First-principles data

PBEsol run on GeSi3O8 (space group No. 65), +1.6% (001) biaxial strain, out-of-plane dimension fixed finished: effective mass of electrons = 0.40 m_e